Task: estimate the DD-PBE0 on HSE06 geometries result for the Ti-F pair (Ti<sub>Hf</sub>–F<sub>O</sub>) in monoclinic HfO<sub>2</sub> in P2<sub>1</sub>/c, monoclinic (charge state 0, total spin 1/2, O site with CN = 3 (avg. O–Hf 2.08 Å), point group ≈ C1).
Answer: total spin-up minus spin-down population of the F atoms 0.02 electrons, total spin-up minus spin-down population of the Hf atoms 0.01 electrons, total spin-up minus spin-down population of the O atoms 0.06 electrons and total spin-up minus spin-down population of the Ti atoms 0.91 electrons

Task: estimate the HSE result for the Ga-F pair (Ga<sub>Mg</sub>–F<sub>O</sub>) in periclase (MgO) (charge state +1, S = 1/2, approximately C_4v symmetry) (remark: this charge is never the stable one).
Answer: total spin-up minus spin-down population of the F atoms 0.09 electrons, total spin-up minus spin-down population of the Ga atoms 0.41 electrons, total spin-up minus spin-down population of the Mg atoms 0.08 electrons and total spin-up minus spin-down population of the O atoms 0.41 electrons